RPBE//rev-vdW-DF2 predicts that CH2CH2OH adsorbed on Ru(0001) precovered with 1.3 cod per nm² (1.59 nm² cell, cod: 1,5-cyclooctadiene) (remark: the same calculation in rev-vdW-DF2 missed its lab check on clean surfaces; the clean surface's cell may differ in width) has a change in E_ads with respect to the pristine surface (positive = less strongly bound) of 0.28 eV.